| formula | space group | case | theory | remark | result |
|---|---|---|---|---|---|
| reidite (zirconium silicate) | I41/a, tetragonal | Zr-site Fe, 1/8 substitution | r²SCAN+rVV10 | - | net spin magnetic moment per cell 6 μ_B; largest on-site spin moment 4.154 μ_B |
| cadmium diarsenide (CdAs2) | I4122, tetragonal | As-site Fe, 1/16 substitution | SOGGA | - | net spin magnetic moment per cell 3 μ_B; largest on-site spin moment 2.503 μ_B |
| MgCN2 | P63/mmc | Sb substituting for Mg, 1 in 18 | r²SCAN | - | net spin magnetic moment per cell 1 μ_B; largest on-site spin moment 0.312 μ_B |
| gamma-indium monoselenide | R3m, rhombohedral | In-site Pt (site 2 of 2), 1/14 substitution | LDA+U | doubtful: the moment doesn't fit the electron count, so bands are partly filled on this k-mesh | net spin magnetic moment per cell 0.752 μ_B; largest on-site spin moment 0.264 μ_B |
| CaAl2O4 | P21/m | Ta substituting for Ca, 1 in 4 | GGA-PBEsol | - | net spin magnetic moment per cell 1 μ_B; largest on-site spin moment 0.646 μ_B |
| RbMnCl2Br | I4/mcm, tetragonal | neutral Cl vacancy, 30-atom host supercell | HSE | doubtful | net spin magnetic moment per cell 0.495 μ_B; largest on-site spin moment 4.569 μ_B |
| Li4SrAs2 | R-3m | S substituting for As, 1 in 14 | B3PW91 | doubtful | net spin magnetic moment per cell 1 μ_B |
| Ga3Al4As6Sb | Imm2, orthorhombic | neutral Ga vacancy (site 2 of 3), 28-atom host supercell | r²SCAN | doubtful: the moment doesn't fit the electron count, so bands are partly filled on this k-mesh | net spin magnetic moment per cell 0.777 μ_B; largest on-site spin moment 0.137 μ_B |
| MgAl10O16 | R3m, rhombohedral | O-site N (site 1 of 8), 1/16 substitution | r²SCAN | - | net spin magnetic moment per cell 0.998 μ_B |
| LiLuNiGe | F-43m, cubic | Li-site Mg, 1/8 substitution | SOGGA | doubtful | net spin magnetic moment per cell 0.340 μ_B; largest on-site spin moment 0.027 μ_B |
| HgZn7S4Te4 | P3m1 | neutral Zn vacancy (site 4 of 7), 48-atom cell | HSE | doubtful: the run may have ended in a false, metastable or unconverged electronic or spin state | net spin magnetic moment per cell 0.000 μ_B; largest on-site spin moment 0.000 μ_B |
| Sc2CrSbO8 | Cmmm, orthorhombic | Sc-site Ca, 1/8 substitution | r²SCAN | doubtful: the moment doesn't fit the electron count, so bands are partly filled on this k-mesh | net spin magnetic moment per cell 3.904 μ_B; largest on-site spin moment 1.049 μ_B |
| CoPtF6 | P-31c, trigonal | Co-site Cr, Cr doping level: 25% | r²SCAN+SOC | - | net spin magnetic moment per cell 10.98 μ_B; largest on-site spin moment 2.745 μ_B; largest orbital moment magnitude on any atom 0.077 μ_B |
| α-silver aluminate | - | Al-site Ni, Ni doping level: 14.3% | PBEsol+SOC | - | net spin magnetic moment per cell 1.002 μ_B; largest on-site spin moment 0.764 μ_B; largest orbital moment magnitude on any atom 0.042 μ_B |
| NaAu3TiTe4 | P-43m | neutral Ti vacancy, 36-atom cell | GGA-PBEsol | doubtful: the moment doesn't fit the electron count, so bands are partly filled on this k-mesh | net spin magnetic moment per cell 1.057 μ_B; largest on-site spin moment 0.086 μ_B |
| MoO3-II | P21/m | Pd substituting for Mo, 1 in 8 | LDA | - | net spin magnetic moment per cell 2 μ_B; largest on-site spin moment 0.761 μ_B |